Simulation summary

Mo(CO)6 adsorbed on amorphous SiO2 with 4.1 OH per nm² (1.45 nm² cell) was studied in HSE06-D3(BJ)//r2SCAN+rVV10 (remark: not checked against measurements; one patch of a glass that a learned potential made; the slab has a lower form), where its molecular adsorption energy (negative if bound) equals -0.89 eV.

Within transition-state theory on r2SCAN+rVV10, the reaction Ru(chd)(CO)3 → Ru(chd)(CO)3* (between the inhibitors; Ru(chd)(CO)3 = tricarbonyl(1,3-cyclohexadiene)ruthenium) at a full inhibitor layer of 3-hexyne (bound by hexyne → C6H9* + ½ H2; 3.2 per nm²), less one molecule per cell, on Ru(0001) (clean surface) (1.57 nm² slab cell, gas phase at 10 Pa) (remark: not checked against measurements; from a constrained structure, not a true saddle; other bonds change too; the inhibitors move aside, over an unknown barrier; the top may be a constrained point on the way into the layer; with estimated vibrations) is found to have a log10 of the reverse rate constant in s⁻¹ (250 °C) of -12.2.

CrB-type VB was studied in rev-vdW-DF2, where its shortest B-B distance equals 1.787 Å, its shortest B-V distance equals 2.227 Å and its shortest V-V distance equals 2.677 Å.

Within GGA-PBEsol, the band of the rock of PH2 bonded to Si (one mode per cell) at the reacting site after the step PH3(g) → PH2* + H* (at two bonded surface atoms (bare Si and bare Si)) on H-terminated Si(110) (apart from the reaction site) (in-plane cell area of 1.3 nm²) (remark: not checked against measurements; the product may have lower forms) is found to have an infrared intensity (per cell, field normal to the surface) of 0.0 km/mol.